Simulation summary

crystal; symmetry; theory; bulk modulus B [GPa]
Sr2AgAuAsPO8; Amm2; HSE; 89
Y3TiN4; Cmmm; PET-OMat-S (machine-learned potential); 172
Rb₆H₄IBr; C2/m, No. 12; GGA-PBEsol; 11
GaPd₈; I4/mmm, No. 139; GFN1-xTB (tight binding); 139
PbAlLa₂; Amm2, No. 38; HSE; 54
Cu₉PdLi₂; P-3m1, No. 164; GGA-PBEsol; 131
Zr₄O₂SbS; P-6m2, No. 187; GGA-PBEsol; 158
NiGaSn; F-43m; LDA; 117
ZrHf₅Mg₃; Cm, No. 8; PET-OMAD-S (machine-learned potential); 68
PtPdTe₂; Pmmm, No. 47; GGA-PBEsol; 81
Ta2P; P-62m; PET-OMat-S (machine-learned potential); 212
Zn₂Li₂Ca₃P₄; P-3m1, No. 164; HSE; 61
Mg₅CaSe₆; C2/m, No. 12; SevenNet-l3i5+D3(BJ) (machine-learned potential); 64
SnGe4; R3m; GGA-PBEsol; 60
Pt₂Sr₃BaI₂; Pm, No. 6; PET-MAD-S 1.6 (machine-learned potential); 31
Ni₃Ti₅; P4/mmm, No. 123; PET-OMat-S (machine-learned potential); 136
W2RhNi; Pmm2; GGA-PBEsol; 303
Nb₂VTiO₈; Immm, No. 71; GGA-PBEsol; 229
HfPt2S2Se4; Cm; rVV10; 41
SnCd₂Ti; P4/mmm, No. 123; HSE; 86
AlWS₄; P2₁/c, No. 14; PET-OMAD-S (machine-learned potential); 49
Al₄Sc₃YGe₄; Cm, No. 8; PET-MAD-S 1.6 (machine-learned potential); 91
ZnSiN₂; R3m, No. 160; rev-vdW-DF2; 175
PdRuSi; F-43m, No. 216; PET-OMAD-S (machine-learned potential); 214